Computed values

* HfMo2Nb2N5 (I4mm, no. 107): DFT-PBEsol calculated energy band gap 0.0 eV